Crystal & Space group & Case & Theory & Surface energy [J/m2] \\
\hline
monoclinic CdC$_{2}$O$_{4}$ (cadmium(II) oxalate) & P2$_{1}$/c & (010) face & r2SCAN+rVV10 & 0.52 \\
trirutile Cr$_{2}$WO$_{6}$ & - & (001) face & r2SCAN+U & 1.66 \\
laitakarite (Bi$_{4}$Se$_{3}$) & R-3m & (0001) face & r2SCAN+rVV10 & 0.21 \\
cubic Y$_{12}$Ni$_{6}$Pb & Im-3 & (211) face & r2SCAN & 1.16 \\